Calculations on rock-salt SrSe [Fm-3m] with DFT (r2SCAN) yield a highest Γ-point phonon frequency of the simulation cell of 148.4 cm-1. With DFT (PBEsol), we obtain for pyrochlore Ta<sub>2</sub>Ca<sub>2</sub>O<sub>7</sub> (under 7.5 GPa pressure) (remark: doubtful: two programs disagree under PBEsol) a static dielectric constant κ of 49.0. In the lab, Ta2Ca2O7 (monoclinic weberite polytype) at ambient pressure shows a static permittivity of 22.6 (ceramic, microwave frequency, corrected for porosity). Calculations on Ti4Ta4CrMo [P-1] with DFT (LDA) yield a mean density of states in a window of roughly ±0.2 eV centred on E<sub>F</sub> of 1.280 states/eV per atom. Calculations on ordered In<sub>0.8</sub>Al<sub>0.2</sub>N [#160] (uniaxial [1-100] strain of -4.5%) with DFT (PBEsol) yield a lowest zone-center optical phonon frequency (negative if imaginary) of 48.91 cm-1.